{"compound": "VMo2", "space_group": "I4/mmm", "method": "PBEsol", "compression modulus [GPa]": 255}
{"compound": "Hg4STe3", "space_group": "Pmm2", "method": "PBEsol", "compression modulus [GPa]": 45}
{"compound": "hexagonal IrAuO2", "space_group": "P63/mmc", "method": "SevenNet-l3i5 (machine-learned potential)", "compression modulus [GPa]": 199}
{"compound": "cubic Li7P", "space_group": "Fm-3m", "method": "PET-MAD-S 1.6 (machine-learned potential)", "compression modulus [GPa]": 27}
{"compound": "monoclinic Lu2YLa3Se3S3", "space_group": "Cm", "method": "PET-MAD-S 1.6 (machine-learned potential)", "compression modulus [GPa]": 81}
{"compound": "hexagonal AuLaAs", "space_group": "P63/mmc", "method": "PBEsol", "compression modulus [GPa]": 93}
{"compound": "monoclinic Al6SbAsTe4", "space_group": "C2/m", "method": "r2SCAN", "compression modulus [GPa]": 62}
{"compound": "monoclinic Cu3TaTi2", "space_group": "P2/m", "method": "MACE-MPA-0 (machine-learned potential)", "compression modulus [GPa]": 130}
{"compound": "tetragonal Ta2Si3C4Ge", "space_group": "I-4m2", "method": "PBEsol", "compression modulus [GPa]": 166}
{"compound": "cubic Mg2AuHf", "space_group": "F-43m", "method": "HSE06", "compression modulus [GPa]": 91}
{"compound": "orthorhombic Pb2HfGeO8", "space_group": "Pmmm", "method": "PET-MAD-S 1.6 (machine-learned potential)", "compression modulus [GPa]": 182}
{"compound": "cubic InPd2Hf", "space_group": "Fm-3m", "method": "PET-OMat-S (machine-learned potential)", "compression modulus [GPa]": 141}
{"compound": "trigonal SnCdMgS3", "space_group": "P3m1", "method": "PBEsol", "compression modulus [GPa]": 74}
{"compound": "tetragonal PdNiLa2", "space_group": "P4/mmm", "method": "PBEsol", "compression modulus [GPa]": 74}
{"compound": "rhombohedral LaCsSeTe", "space_group": "R3m", "method": "PET-OMat-S (machine-learned potential)", "compression modulus [GPa]": 27}
{"compound": "monoclinic Au2ScLuO6", "space_group": "P2/m", "method": "PBEsol", "compression modulus [GPa]": 149}